First-principles data

Compound, Space group, Case, Method, Remark, "Formation energy shift per percent of tensile biaxial (001) strain, q = -1, at E_F = E_V [meV/%]", "Rate of change of formation energy with axial tensile strain, stress applied along [100] only, charge -1, electron chemical potential at the valence band maximum [meV/%]"
monoclinic hafnium oxide, P21/c, "C_{O}-Ca_{Hf} complex, ground-state configuration in each charge state", HSE06, the supercell may bias an open shell's anisotropy; not checked against measurements, -304, -153